Simulation summary

[SevenNet-0 (machine-learned potential)] Al7PSb6 (space group I-4m2): elastic constant C44 = 22.74 GPa, Poisson's ratio (Hill average) = 0.337, Vickers hardness (empirical estimate) = 2.998 GPa, longitudinal speed of sound in a polycrystal = 4.521 km/s, transverse speed of sound in a polycrystal = 2.244 km/s, elastic Debye temperature = 245.2 K
[PET-OMat-S+D3(BJ) (machine-learned potential)] ordered Mg0.2Cd0.6Hg0.2S (space group R3m, rhombohedral): elastic constant C44 = 14.11 GPa, Poisson's ratio (Hill average) = 0.370, longitudinal speed of sound in a polycrystal = 4.030 km/s, transverse speed of sound in a polycrystal = 1.828 km/s, elastic Debye temperature = 210.6 K
[PET-OMat-S (machine-learned potential)] CsInC2S6 (space group R-3, rhombohedral): elastic constant C44 = 4.13 GPa, Poisson's ratio (Hill average) = 0.302, longitudinal speed of sound in a polycrystal = 3.269 km/s, transverse speed of sound in a polycrystal = 1.741 km/s, elastic Debye temperature = 191.9 K
[optPBE-vdW] In3Ga (space group Pm-3m): elastic constant C44 = 7.23 GPa, Poisson's ratio (Hill average) = 0.434, longitudinal speed of sound in a polycrystal = 2.427 km/s, transverse speed of sound in a polycrystal = 0.826 km/s, elastic Debye temperature = 93.99 K
[SevenNet-0 (machine-learned potential)] LaZrPd2Ge2 (space group P-3m1, trigonal): elastic constant C44 = 23.44 GPa, Poisson's ratio (Hill average) = 0.391, longitudinal speed of sound in a polycrystal = 4.036 km/s, transverse speed of sound in a polycrystal = 1.706 km/s, elastic Debye temperature = 209.9 K
[PBEsol] CuHg2GaTe4 (space group I-4, tetragonal): elastic constant C44 = 26.48 GPa, Poisson's ratio (Hill average) = 0.326, longitudinal speed of sound in a polycrystal = 3.214 km/s, transverse speed of sound in a polycrystal = 1.632 km/s, elastic Debye temperature = 174.6 K
[r²SCAN] Au3Cu2In (space group P-6m2): elastic constant C44 = 35.68 GPa, Poisson's ratio (Hill average) = 0.436, longitudinal speed of sound in a polycrystal = 3.241 km/s, transverse speed of sound in a polycrystal = 1.091 km/s, elastic Debye temperature = 145.1 K
[PET-OMat-S (machine-learned potential)] ordered BeCd2Se0.5Te2.5 (space group P3m1, trigonal): elastic constant C44 = 12.68 GPa, Poisson's ratio (Hill average) = 0.330, longitudinal speed of sound in a polycrystal = 3.351 km/s, transverse speed of sound in a polycrystal = 1.688 km/s, elastic Debye temperature = 180.3 K
[PET-OMAD-S (machine-learned potential)] SrPtAl3 (space group I4mm, tetragonal): elastic constant C44 = 40.38 GPa, Poisson's ratio (Hill average) = 0.307, longitudinal speed of sound in a polycrystal = 4.442 km/s, transverse speed of sound in a polycrystal = 2.344 km/s, elastic Debye temperature = 285.3 K
[PET-MAD-S 1.6 (machine-learned potential)] MgZrIn6 (space group P4/mmm): elastic constant C44 = 19.79 GPa, Poisson's ratio (Hill average) = 0.337, longitudinal speed of sound in a polycrystal = 3.333 km/s, transverse speed of sound in a polycrystal = 1.651 km/s, elastic Debye temperature = 194.3 K
[MACE-MPA-0 (machine-learned potential)] Ti2AuNi3Al2 (space group P-4m2, tetragonal): elastic constant C44 = 84.56 GPa, Poisson's ratio (Hill average) = 0.364, longitudinal speed of sound in a polycrystal = 5.223 km/s, transverse speed of sound in a polycrystal = 2.416 km/s, elastic Debye temperature = 338.6 K
[SevenNet-0 (machine-learned potential)] Ti2MoRu (space group P4/mmm, tetragonal): elastic constant C44 = 31.59 GPa, Poisson's ratio (Hill average) = 0.414, longitudinal speed of sound in a polycrystal = 5.740 km/s, transverse speed of sound in a polycrystal = 2.199 km/s, elastic Debye temperature = 299.4 K
[PET-OMAD-S (machine-learned potential)] BaHN (space group I4mm): elastic constant C44 = 5.39 GPa, Poisson's ratio (Hill average) = 0.347, longitudinal speed of sound in a polycrystal = 3.641 km/s, transverse speed of sound in a polycrystal = 1.763 km/s, elastic Debye temperature = 229.3 K
[PET-OMat-S (machine-learned potential)] Fe2CoPtNi2 (space group P4mm, tetragonal): elastic constant C44 = 91.60 GPa, Poisson's ratio (Hill average) = 0.325, longitudinal speed of sound in a polycrystal = 4.909 km/s, transverse speed of sound in a polycrystal = 2.498 km/s, elastic Debye temperature = 363.4 K
[MACE-MPA-0 (machine-learned potential)] Rh2PdAl (space group P4/mmm, tetragonal): elastic constant C44 = 106.2 GPa, Poisson's ratio (Hill average) = 0.336, longitudinal speed of sound in a polycrystal = 5.338 km/s, transverse speed of sound in a polycrystal = 2.651 km/s, elastic Debye temperature = 364.5 K
[SevenNet-0 (machine-learned potential)] LiSnP (space group R-3m, rhombohedral): elastic constant C44 = 14.53 GPa, Poisson's ratio (Hill average) = 0.293, longitudinal speed of sound in a polycrystal = 4.069 km/s, transverse speed of sound in a polycrystal = 2.202 km/s, elastic Debye temperature = 264.9 K